Crystal  Space group  System  Theory  Remark  Result
2H-SnS2  -  (0001) biaxial strain, ε = +1%  PBEsol+D3(BJ)  -  orientationally averaged effective hole mass (harmonic average) 0.391 m_0
tetragonal RuNiSi4  P4/mmm, #123  -  PBE  without LO-TO splitting  highest Γ-point phonon frequency 379 cm-1
trigonal BaV2H2  P-3m1, #164  -  PBEsol  without LO-TO splitting  highest Γ-point phonon frequency 1648 cm-1
antifluorite K2Se  -  -  PBEsol  -  calculated band gap E_g 2.12 eV